At the GGA-PBEsol level, monoclinic Cd3 S2 Se2 Te2 Zn3 (Cm, No. 8) shows a cell volume per atom of 26 Å³/atom.